Simulation summary

Task: estimate the MACE-MPA-0 (machine-learned potential) result for Pd₄Mo (I4/m).
Answer: frequency of the lowest Γ-point optical mode (negative values denote imaginary frequencies) 103.8 cm-1